Simulation summary

rev-vdW-DF2 run on F-transfer step from adsorbed CF2O to the Pt(111) surface, CF2O* → CFO* + F* finished: d_TS(C-F), breaking bond = 1.71 Å, abs(ν_imag) at the TS, rigid slab = 231 1/cm, Bader charge on the adsorbate in the transition state (net) = -0.61 e, ΔZPE‡ (forward) = -0.05 eV